- HfTe$_5$ (hafnium pentatelluride) [Cmcm], uniaxially strained by -4.5% along [100], zero transverse strain: SCAN+rVV10 σ$_{uniaxial}$ (tensile > 0) -3.884 GPa
- CrAu$_2$ [I4/mmm], -1.2% uniaxial strain parallel to [001]: PBEsol σ$_{uniaxial}$ (tensile > 0) -2.002 GPa